Task: estimate the r2SCAN result for orthorhombic yttrium disilicide in Cmcm, no. 63 (elements: metals).
Answer: E_form of the lowest-energy stoichiometric antisite pair 1.09 eV